Calculated properties

Within MACE-MPA-0 (machine-learned potential), rock-salt TmAs (remark: without LO-TO splitting) is found to have a highest Γ-point phonon frequency of 157 cm^-1.
rhombohedral SnPbI₆ (#146) ([1-100]–[0001] shear strain: +1.5%) was studied in PBE+D3(BJ), where its mean nearest-neighbour distance equals 2.946 Å, its minimum first-shell coordination distance d_min of Sn equals 2.902 Å and its longest center-to-vertex distance in the Sn coordination polyhedron equals 2.921 Å.
orthorhombic AlSb (#63) (under uniaxial strain of +3% in the [010] direction, other dimensions fixed) was studied in revPBE, where its average DOS within approximately ±0.2 eV of the Fermi level equals 0.424 states/eV per atom and its uniaxial stress (+ tensile, − compressive) equals 0.907 GPa.
Within rev-vdW-DF2, orthorhombic CdF₂ (#58) is found to have a calculated density of 5.361 g/cm3, a mean nearest-neighbour distance of 2.223 Å, a lattice parameter along the a axis of 5.117 Å, a cell length b of 5.125 Å, a cell parameter along the c axis of 3.553 Å and an avg. NN distance at the Cd site (2 neighbors) of 2.223 Å. Measurements on CdF2 (Fm-3m) find a density of 6.382 g/cm³ (293 K).
Within GGA-PBE, trigonal ZnCd₅S₅Se (#156) (at a pressure of 0.5 GPa) is found to have a lowest zone-centre optic mode frequency (negative when imaginary) of 25.36 cm^-1.
rhombohedral Al₂NP (#160) was studied in GGA-PBE, where its atomic volume equals 15.3 Å³ per atom.
Within HSE06@PBE, Bi2Se2ICl (Pmn21) is found to have a theoretical E_g (direct) of 2.362 eV.
rock-salt SrO (#225) (uniaxially strained by -2% along [001]) was studied in GGA-PBEsol, where its theoretical E_g (direct) equals 3.172 eV. In the lab, unstrained SrO (NaCl type, Fm-3m) shows a smallest direct gap of 5.79 eV (single crystal, 2 K, direct gap at X point).
RbKTa2O6 (Amm2) was studied in MACE-MPA-0 (machine-learned potential), where its lowest zone-centre optic mode frequency (negative when imaginary) equals -39.16 cm^-1.
ZrNbSi4 (C2/m) was studied in SevenNet-0 (machine-learned potential) (remark: without LO-TO splitting), where its highest Γ-point phonon frequency equals 382 cm^-1.
Within WC, rhombohedral ZnCdMg₂O₄ (#160) is found to have a hole conductivity effective mass (directional harmonic mean) of 1.166 m_e.
Within PET-OMat-S+D3(BJ) (machine-learned potential), WMoS3Se (P3m1) (+1.6% biaxial strain in the (0001) plane) is found to have an atomic volume of 18.5 Å³ per atom.